Crystal	Symmetry	Method	Result
Sc6Cu5Al	Cmmm	r2SCAN meta-GGA	resistivity times mean free path along worst axis 15.2 ×10⁻¹⁶ Ω m²
CrMo2	No. 164	r2SCAN meta-GGA	absorption of a small sphere in water (400 to 700 nm) 8.2 μm²/μm³; absorption of a small sphere in water (700 to 1350 nm) 2.1 μm²/μm³
Ag5IrSc6	No. 65	r2SCAN meta-GGA	states at Fermi level with spin-orbit coupling 0.64 per eV per atom
Cs3Pu2Br9	P-3m1	r²SCAN+U	mean Bader charge (Cs) 0.88 e; mean Bader charge (Pu) 1.91 e; mean Bader charge (Br) -0.72 e